Simulation summary

| crystal | space group | case | theory | result |
|---|---|---|---|---|
| Co | P6_3/mmc | H interstitial at the 1/3⟨11-20⟩(0001) edge dislocation, Burgers vector 1/3⟨11-20⟩, line along ⟨1-100⟩, glide plane (0001), one defect per 8.7 Å of line | RPBE | d_NN(H) at the dislocation core 1.79 Å; net charge of H at the dislocation core from Löwdin population analysis -0.27 e; Hirshfeld μ(H), core site 0.01 μB; separation between the most favourable binding site and the centre of the dislocation core 7.1 Å; excess Voronoi cell volume at its preferred segregation site in the solute-free core 4.0 % |
| SiC | P63mc | interstitial H at the C core of the Frank partial of vacancy type, 4H polytype, Burgers vector 1/4[0001], line along ⟨11-20⟩, fault plane (0001), lowest core structure found, one defect per 12.3 Å of line | DFT-r2SCAN | shortest bond length of H at the dislocation core in the 0 charge state 1.09 Å; Löwdin Q(H), core site, charge state 0 0.16 e; Hirshfeld moment on the H atom at the dislocation core (q = 0) 0.01 μB; distance of the lowest-energy site from the dislocation core centre, charge state 0 1.7 Å; excess Voronoi volume of its most stable site in the clean dislocation core, for charge state 0 1.8 % |
| Fe | Im-3m | hydrogen interstitial at a screw dislocation with Burgers vector b = 1/2⟨111⟩, Burgers vector 1/2⟨111⟩, line along ⟨111⟩, one defect per 7.4 Å of line | RPBE | d_NN(H) at the dislocation core 1.75 Å; net charge of H at the dislocation core from Löwdin population analysis -0.27 e; separation between the most favourable binding site and the centre of the dislocation core 1.6 Å; excess Voronoi cell volume at its preferred segregation site in the solute-free core 3.4 % |
| Mo | Im-3m | hydrogen interstitial at a screw dislocation with Burgers vector b = 1/2⟨111⟩, Burgers vector 1/2⟨111⟩, line along ⟨111⟩, one defect per 8.1 Å of line | DFT-PBEsol | bulk value of the shortest H bond length 1.82 Å; Löwdin atomic charge on H (bulk) -0.13 e |